r2SCAN+rVV10 gives orthorhombic RbGd$_2$CuSe$_4$ (space group Cmcm, #63) a bulk modulus B of 50 GPa.
Experimentally, LaAl2 (Fd-3m) has a bulk modulus of 69 GPa. r²SCAN gives hexagonal lanthanum dialuminide (space group P6/mmm, #191) a bulk modulus B of 63 GPa.
r²SCAN predicts that Tl2W6Te3S3 (space group P-62m) has a bulk modulus B of 42 GPa.
r²SCAN predicts that hexagonal Ti$_4$NbS$_5$ (space group P$\bar{6}$m2, #187) has a bulk modulus B of 157 GPa.
r²SCAN gives monoclinic ScAlB$_2$O$_6$ (space group C2/c, #15) a bulk modulus B of 233 GPa.
r2SCAN+rVV10 predicts that SrAl2Se4 (space group Cccm) has a bulk modulus B of 37 GPa.
GGA-PBE gives cubic TmIr$_3$B (space group Pm$\bar{3}$m, #221) a bulk modulus B of 227 GPa.
r²SCAN predicts that hexagonal IrPb (space group P6/mmm, #191) has a bulk modulus B of 144 GPa.
r2SCAN+rVV10 gives tetragonal LaTh$_2$H$_6$ (space group I4/mmm, #139) a bulk modulus B of 87 GPa.
r²SCAN predicts that RbNaCrO4 (space group P-3) has a bulk modulus B of 27 GPa.
r2SCAN+rVV10 gives Lu2HgSe4 (space group Fd-3m) a bulk modulus B of 62 GPa.
GGA-PBE predicts that orthorhombic PrCr$_2$B$_6$ (space group Immm, #71) has a bulk modulus B of 230 GPa.
r²SCAN gives L12 MgAg$_3$ (space group Pm$\bar{3}$m, #221) a bulk modulus B of 88 GPa.
r²SCAN gives YPtGa (space group Pnma) a bulk modulus B of 122 GPa.
GGA-PBE gives MoSi2-type FeAl$_2$ (space group I4/mmm, #139) a bulk modulus B of 149 GPa.
r²SCAN predicts that hexagonal TaAl$_2$ (space group P6/mmm, #191) has a bulk modulus B of 150 GPa.